Computed values

Cu (space group No. 225), Cl-O pair (Cl on Cu's site and interstitial O), supercell of 108 sites, d_pair = 2.57 Å, no host neighbors in common, CN(O–Cu) = 5
functional: r2SCAN meta-GGA
relaxation volume difference ΔΩ_rel (pair minus sum of isolated defects): 0.4 Å³
largest displacement among the host lattice atoms: 0.25 Å
Bader charge on Cl: -0.59 e
nearest Cl–Cu separation: 2.29 Å
off-center displacement of Cl: 0.66 Å
Bader charge on O: -1.11 e

Al (space group No. 225), Ti-B pair (Ti on Al's site and interstitial B), separated by 2.18 Å, 4 host atoms adjacent to both, 5 Al around B, 108-site supercell
functional: r2SCAN meta-GGA
relaxation volume difference ΔΩ_rel (pair minus sum of isolated defects): -0.1 Å³
largest displacement among the host lattice atoms: 0.26 Å
Bader charge on Ti: 1.03 e
nearest Ti–Al separation: 2.82 Å
off-center displacement of Ti: 0.02 Å
Bader charge on B: -3.33 e

CuAl2 (space group No. 140), Ti-C pair (Ti on Al's site and interstitial C), θ phase structure, 96-site supercell, 1.94 Å apart, sharing 1 host neighbour, C beside 3 Al
functional: r2SCAN meta-GGA
relaxation volume difference ΔΩ_rel (pair minus sum of isolated defects): 1.4 Å³
largest displacement among the host lattice atoms: 0.23 Å
Bader charge on Ti: 1.39 e
nearest Ti–Cu separation: 2.61 Å
off-center displacement of Ti: 0.06 Å
Bader charge on C: -2.41 e

Mo (space group No. 229), Al-O pair (Al on Mo's site and interstitial O), separated by 3.34 Å, 2 host atoms adjacent to both, 4 Mo around O, 108-site supercell
functional: r2SCAN meta-GGA
relaxation volume difference ΔΩ_rel (pair minus sum of isolated defects): 0.3 Å³
largest displacement among the host lattice atoms: 0.35 Å
Bader charge on Al: 1.03 e
nearest Al–Mo separation: 2.72 Å
off-center displacement of Al: 0.05 Å
Bader charge on O: -1.26 e

Ir (space group Fm-3m), N-N pair (interstitial N), 108-site supercell, 3.26 Å apart, sharing no host neighbours, each N beside 4 Ir
functional: r2SCAN meta-GGA
relaxation volume difference ΔΩ_rel (pair minus sum of isolated defects): 0.1 Å³
largest displacement among the host lattice atoms: 0.25 Å
Bader charge on N: -0.86 e
nearest N–Ir separation: 1.91 Å